{"compound": "diamond cubic Si", "space_group": "Fd-3m", "system": "interstitial C next to interstitial C, charge -1, spin 1/2, about Cs symmetry, nucleus: Si with 2 C at 1.78 to 1.86 Å and 3 Si at 2.32 to 2.48 Å, 1.86 Å from the atom with the most spin, mean of 2 alike", "method": "PBEsol on HSE06 geometries", "remark": "the isotropic part lacks core polarization", "A_iso(²⁹Si) [MHz]": 17.1, "silicon-29 dipolar hyperfine coupling constant (A∥ − A_iso)/2 [MHz]": -0.44}